Computed values

BEEF-vdW predicts that WB2 (space group Pmmn) has a density of states within about 0.2 eV of the Fermi energy of 0.161 states/eV per atom.